With r2SCAN, we obtain for GeSi$_7$C$_8$ in P3m1, No. 156 a formation energy of -0.2 eV/atom.
With r2SCAN, we obtain for HfPtGe (hafnium platinum germanide) in P6$_3$mc, No. 186 a formation energy of -0.9 eV/atom.
Calculations on ScV$_3$O$_9$ (scandium vanadium oxide) in P$\bar{1}$, No. 2 with r2SCAN+U yield a formation energy of -2.6 eV/atom.
Calculations on Ce$_7$Ni$_2$O$_{16}$ (cerium nickel oxide) in I4$_1$/amd, No. 141 with r2SCAN+U yield a formation energy of -3.3 eV/atom.
Calculations on Ba$_3$MnO$_4$ (barium manganese oxide) in P$\bar{4}$2$_1$c, No. 114 with r2SCAN+U yield a formation energy of -2.5 eV/atom.
Calculations on Al2O3 in Pm with r2SCAN yield a formation energy of -3.2 eV/atom. When Al2O3 (corundum, R-3c) is measured, the formation enthalpy is -3.4735 eV/atom (single crystal, 298.15 K, combustion calorimetry).
With HSE06, we obtain for Bi8In3IrTa3SbO28 in P1 a formation energy of -1.7 eV/atom.
Calculations on TiTa3Ni2 in Fmm2 with r2SCAN yield a formation energy of -0.3 eV/atom.
Calculations on Mg$_3$W$_2$O$_{10}$ (magnesium tungsten oxide) in Pbcn, No. 60 with r2SCAN+U yield a formation energy of -2.4 eV/atom.
Calculations on Sr$_5$Sn$_2$O$_9$ (strontium tin oxide) in P4$_2$/mnm, No. 136 with r2SCAN yield a formation energy of -2.7 eV/atom.
Calculations on GaMo7Si15PO48 in P1 with r2SCAN+U yield a formation energy of -2.6 eV/atom.
Calculations on Al$_8$SnO$_{14}$ (aluminum tin oxide) in C2/m, No. 12 with r2SCAN yield a formation energy of -3.0 eV/atom.